Simulation summary

DFT (r2SCAN) gives Nb7Ge3 (P21/m) a formation energy of -0.45 eV per atom.
r2SCAN+rVV10 predicts that GeSiSe4 (I-4) has a formation energy of -0.40 eV per atom.
r2SCAN+rVV10 predicts that SnAl2MgSb4 (I-42m) has a formation energy of -0.20 eV per atom.
r2SCAN+rVV10 predicts that Ge3Sb4 (P-3m1) has a formation energy of 0.03 eV per atom.
DFT (r2SCAN) predicts that InMoO (P-3m1) has a formation energy of -0.87 eV per atom.
r2SCAN+rVV10 predicts that Ir2SnO6 (Pmn2_1) has a formation energy of -1.29 eV per atom.
r2SCAN+rVV10 gives TiAlSe3 (P2_1/m) a formation energy of -1.17 eV per atom.
DFT (r2SCAN) predicts that TiVBe4 (F-43m) has a formation energy of -0.27 eV per atom.